Computed values

derived from HSE06 and from an estimate of the branch point (r²SCAN+rVV10) run on Cd3Te2Se [Cc] finished: shifted branch-point energy relative to the valence band maximum = 1.190 eV
derived from HSE06 and from an estimate of the branch point (r²SCAN+rVV10) run on Tl7Ca2Cd12Te9F17 [P-4m2] finished: shifted branch-point energy relative to the valence band maximum = 0.46 eV